Simulation summary

Formula & Case & Theory & Remark & Result \\
\hline
adsorbate-free Mo(110) & band of the rock of CH3 bonded to Mo and Si (the 3rd highest in wavenumber of 3 such; one mode per cell) at the reacting site after the step SiMe3(NMe2) → SiMe3* + NMe2*, 1.1 nm² cell & r2SCAN+rVV10 & not checked against measurements; the product may have lower forms & infrared intensity (per cell, field normal to the surface) 0.0 km/mol \\
β-phase Si₃N₄ (0001) surface with areal densities of 6.0 NH₂/nm² and 6.0 NH/nm² & band of the free N-H stretch of hydrogen-bonded NH2 bonded to Hf and Si (one mode per cell) at the reacting site before the step N-HfCl(NH2)2* + NH3 → N-Hf(NH2)3* + HCl (earlier: HfCl4 binds at N-H and loses Cl as HCl, then NH3 replaces the grafted group's Cl with NH2, releasing HCl (twice)), 1.5 nm² cell & PBEsol & not checked against measurements; rough, from few k-points & infrared intensity (per cell, summed over both in-plane directions) 27 km/mol \\
InGaZnO₄ (amorphous, surface OH: 6.9 nm⁻²) & band of the antisymmetric C-H stretch of CH3 bonded to Si (the lower in wavenumber of 2 such; one mode per cell) at the reacting site after the step O-H* + O-SiMe2(NMe2)* → (O)2SiMe2* + HNMe2 (earlier: SiMe2(NMe2)2 binds at O-H and loses NMe2 as HNMe2), 1.2 nm² cell & rev-vdW-DF2 & not checked against measurements; one small patch, and a learned potential made the glass; the product may have lower forms & infrared intensity (per cell, field normal to the surface) 3.2 km/mol \\
α-quartz SiO₂(0001) (9.7 geminal silanols nm⁻²) & band of the Si-O stretch of OH bonded to Si (the lower in wavenumber of 2 such; one mode per cell), 1.4 nm² cell & rev-vdW-DF2 & not checked against measurements; less sure, as it couples to atoms that were held & infrared intensity (per cell, field normal to the surface) 410 km/mol \\
clean, 2×1-reconstructed (001) face of silicon & band of the Ge-H stretch of GeH bonded to three Si (one mode per cell) at the reacting site after the step SiH3CH3(g) → SiH2CH3* + H* (at neighbouring atoms of two dimers in one row (bare Ge and bare Ge)), 2.4 nm² cell & rev-vdW-DF2 & not checked against measurements; the product may have lower forms & infrared intensity (per cell, field normal to the surface) 19 km/mol \\
HfO₂ (amorphous, surface OH: 6.7 nm⁻²) & band of the O-H stretch of OH bonded to Hf (one mode per cell) at the reacting site before the step O-H* + SiMe3(NMe2) → O-SiMe3* + HNMe2, 1.2 nm² cell & PBEsol & not checked against measurements; one small patch, and a learned potential made the glass & infrared intensity (per cell, field normal to the surface) 6.1 km/mol \\
hydroxylated bixbyite Y₂O₃(111) slab carrying 3.1 bridge-bonded OH per nm² & band of the antisymmetric deformation of CH3 bonded to Si (6 modes per cell) at the reacting site after the step O-H* + SiMe3(NMe2) → O-SiMe3* + HNMe2, 1.9 nm² cell & rev-vdW-DF2 & not checked against measurements; the product may have lower forms & infrared intensity (per cell, field normal to the surface) 7.4 km/mol \\
adsorbate-free Ru(0001) & band of the skeletal bend at C bonded to Co, O and three Ru (one mode per cell) at the reacting site after the step CoCp(CO)2 → Co(C5H5)(CO)* + CO*, 1.0 nm² cell & rev-vdW-DF2 & not checked against measurements; the product may have lower forms & infrared intensity (per cell, field normal to the surface) 0.0 km/mol \\
AlN(101̄0) with 1 ML NH₂ atop surface Al and 1 ML H atop surface N (one per site) & band of the rock of CH3 bonded to C (mixed with the rock of CH3 bonded to N; the higher in wavenumber of 2 such; 2 modes per cell) at the reacting site after the step N-H* + Hf(NEtMe)4 → N-Hf(NEtMe)3* + HNEtMe, 0.9 nm² cell & r2SCAN+rVV10 & not checked against measurements; noisy force constants; the product may have lower forms & infrared intensity (per cell, field normal to the surface) 1.8 km/mol \\
adsorbate-free Cu(111) & band of the antisymmetric C-H stretch of CH3 bonded to C (the higher in wavenumber of 2 such; one mode per cell) at the reacting site after the step EtSH → SEt* + H* (EtSH dissociates at a bond to H), 0.9 nm² cell & r2SCAN+rVV10 & not checked against measurements; the product may have lower forms & infrared intensity (per cell, field normal to the surface) 1.1 km/mol \\
clean Si₀.₅Ge₀.₅(001)(2×1) & band of the scissor of SiH2 bonded to C and Si (one mode per cell) at the reacting site after the step SiH3CH3(g) → SiH2CH3* + H* (at the two atoms of one dimer (bare Si and bare Si)), 2.5 nm² cell & rev-vdW-DF2 & not checked against measurements; the product may have lower forms & infrared intensity (per cell, field normal to the surface) 2.0 km/mol \\
α-Al₂O₃(0001) (hydroxylated, bridging OH: 15.3 nm⁻²) & band of the rock of CH3 bonded to C (mixed with the C-C stretch of CH3 bonded to C; 2 modes per cell) at the reacting site after the step O-H* + Ru(EtCp)2 → O-Ru(EtCp)* + EtCpH, 1.4 nm² cell & r2SCAN+rVV10 & not checked against measurements; the product may have lower forms & infrared intensity (per cell, field normal to the surface) 0.4 km/mol \\
Ge(111), with one H on each top Ge atom & band of the antisymmetric Mo-O stretch of O bonded to Mo (one mode per cell) at the reacting site after the step Ge-H* + MoO2Cl2 → Ge-MoO2Cl* + HCl, 1.2 nm² cell & PBEsol & not checked against measurements; the product may have lower forms & infrared intensity (per cell, field normal to the surface) 0.0 km/mol \\
adsorbate-free Ir(111) & band of the symmetric C-H stretch of CH2 bonded to C and Zn (one mode per cell) at the reacting site after the step ZnEt2 → ZnEt* + Et*, 1.0 nm² cell & PBEsol & not checked against measurements; the product may have lower forms & infrared intensity (per cell, field normal to the surface) 0.2 km/mol \\
bare W(110) & band of the C-O stretch of O bonded to C and two W (the higher in wavenumber of 2 such; one mode per cell) at the reacting site after the step Mo(CO)6 → Mo(CO)5* + CO*, 1.1 nm² cell & r2SCAN+rVV10 & not checked against measurements; the product may have lower forms & infrared intensity (per cell, field normal to the surface) 7.8 km/mol \\
bare GaAs(110) & band of the antisymmetric C-H stretch of CH3 bonded to N (the lower in wavenumber of 2 such; 2 modes per cell) at the reacting site after the step SiMe3(NMe2) → SiMe3* + NMe2*, 1.4 nm² cell & PBEsol & not checked against measurements; the product may have lower forms & infrared intensity (per cell, field normal to the surface) 62 km/mol \\